Computed values

Q: What does DFT (r2SCAN) give for YScGa6N8 in C2/m?
A: The cell volume per atom is 11 A^3/atom.